Simulation summary

SrZn2P2 (P-3m1) | GLLB-SC | hole mass (harmonic mean over directions) 0.250 m_e
ordered AlP0.2As0.2Sb0.6 (Imm2) | r²SCAN+D3(BJ) | hole mass (harmonic mean over directions) 0.253 m_e